DFT results

DFT (r2SCAN) predicts that HfNTi (space group P4/nmm) has a net magnetic moment μ of 0.00 μB per atom.
hybrid DFT (HSE06) gives AgInS5Zn3 (space group P1) a mean atomic volume of 21.8 Å³ per atom.
r2SCAN+rVV10 predicts that Nd2AgSe (space group R-3m) has a shear modulus of 25 GPa and a Young modulus of 67 GPa.
r2SCAN+rVV10 gives In5Se (space group C2/m) a formation energy from the elements of -0.16 eV atom⁻¹.
r2SCAN+rVV10 gives the (151) PaZr2 surface (space group Cmcm) a surface energy of 2.05 J/m^2.
DFT (r2SCAN) gives Ti3Re2Cd (space group P4/mmm) a crystal density of 10.67 g/cm³, an E_hull (compound itself excluded from the hull) of 1 meV/atom, a cohesive energy Ec of 5.39 eV atom⁻¹ and a DOS at EF of 0.71 per eV per atom.
DFT (r2SCAN) gives the (110) Heusler Ni2ScSn surface (slab: large) a hydrogen adsorption energy calculated with the r²SCAN functional of -0.94 eV, a DFT-r2SCAN CO adsorption energy of -2.14 eV and a r²SCAN adsorption energy difference ΔE_H − ΔE_CO of 1.20 eV.
DFT (r2SCAN) gives GeTi2 (space group I4/mmm) a largest site-resolved magnetic moment of 0.59 μB, a magnetization of 0.00 T, an absolute spin polarisation at the Fermi level of 0.00 % and an energy gain of the FM state over the most stable alternative spin configuration of -10 meV per magnetic atom.
DFT (r2SCAN) predicts that the (001) AsBGe2 surface (space group I-42d) (remark: may be polar) has a surface energy of 1.28 J/m^2.
DFT (r2SCAN) gives the (105) surface of Ti3CN2 (space group Immm) a surface energy of 1.91 J/m^2.
DFT (r2SCAN) predicts that Ir5LiSc6 (space group Immm) (remark: with most of the surface rearranged) has an elongation of the Wulff shape of 1.01, a flatness of the minimum-surface-energy crystal shape of 1.041, a fraction of the Wulff shape covered by the predominant {hkl} family of 26 %, a weighted surface energy of the Wulff shape of 1.80 J/m^2, a formation energy of a 5-nanometer particle of -0.755 eV atom⁻¹ and a sphericity of the Wulff shape of 0.97.
DFT (r2SCAN) gives ZrMn6GaGe5 (space group P-6m2) a mean atomic volume of 14.2 Å³ per atom.
DFT (r2SCAN) predicts that CuF4Pd (space group C2/m) (remark: the magnetic order is undecided) has a largest site-resolved magnetic moment of 1.37 μB, a magnetization of 0.15 T and an energy gain of the FM state over the most stable alternative spin configuration of -60 meV per magnetic atom.
DFT (r2SCAN) predicts that the (100) BaBi3 surface (space group C2/m) has a surface energy of 0.40 J/m^2.
DFT (r2SCAN) predicts that the (015) TcTi3 surface (space group Immm) has a workfunction of 3.80 eV.
DFT (r2SCAN) gives C4Nb3Sc (space group Cmmm) a crystal density of 6.74 g/cm³, an E_hull (compound itself excluded from the hull) of -5 meV/atom, a cohesive energy Ec of 7.44 eV atom⁻¹ and a DOS at EF of 0.29 per eV per atom.